Simulation summary

[PBEsol] Zn5S4Se (100) surface (I-4m2), 3.8 Å film: calculated smallest direct gap = 2.596 eV
[HSE12s] RhClI2 (C2/m), nanosheet, 1 layer: calculated smallest direct gap = 2.590 eV
[HSE06+D3] ZrSn2SSe5 (Cm), sheet, 1 layer: calculated smallest direct gap = 1.599 eV
[HSE06] AgAlTe2 (Pmn21): calculated smallest direct gap = 0.772 eV; vs expt.: AgAlTe2 (chalcopyrite, I-42d): band gap = 2.2 eV
[HSE06] Ga5P2AsSb2 (010) surface (Imm2), 8.1 Å film: calculated smallest direct gap = 1.185 eV
[TM] Cd3HgTe4 (P3m1): calculated smallest direct gap = 0.422 eV; vs expt.: Cd0.75Hg0.25Te (alloy, F-43m): optical gap = 1.15 eV (film, electrodeposited as x = 0.72, annealed at 300 C with Hg loss, optical absorption)
[MGGAC] RbAuTe (P63/mmc), (11-20) surface, 4.7 Å film: calculated smallest direct gap = 2.088 eV
[HSE06] InAl3AsSb3 (010) surface (Cm), 10.8 Å film: calculated smallest direct gap = 1.468 eV
[HSE06] scheelite-type CsTcO4 (001) surface, 10.4 Å film: calculated smallest direct gap = 5.318 eV
[HSE06] PbGeI4 (C2/m), sheet, 4 layers: calculated smallest direct gap = 2.820 eV
[HSE03+SOC] CuInS2 (100) surface (Pnma), 12.8 Å film: calculated smallest direct gap = 1.633 eV; vs expt.: bulk CuInS2 (tetragonal, I-42d): band gap = 1.5 eV (direct)
[r²SCAN] W2SeTe3 (P2/m), nanosheet, 2 layers: calculated smallest direct gap = 1.214 eV
[HSE06] Sr2PtH6 (110) surface (Cmce), 5.1 Å film: calculated smallest direct gap = 3.498 eV
[HSE06] Cd6SSe5 (10-10) surface (P31m), 12.8 Å film: calculated smallest direct gap = 2.219 eV
[HISS] CsPbAs (R3m), (010) surface, 15.3 Å film: calculated smallest direct gap = 1.063 eV
[HISS] SnGeSeTe (010) surface (Cc), 4.2 Å film: calculated smallest direct gap = 1.492 eV